CdHgRu4P2 in Amm2, 1 + 1 superlattice; DFT-LDA (remark: doubtful: it includes the strain energy of another functional's geometry); formation enthalpy: -0.3 eV/atom
monoclinic BiCaSbO4 in C2/m, no. 12, m/n superlattice, m = 2, n = 2; HSE06 hybrid DFT; median ħω of optical transitions: 7.298 eV